cubic strontium titanium trioxide (Pm-3m), Ar<sub>i</sub> by r2SCAN -> shortest Ar–Ti bond length, q = +2 2.38 Å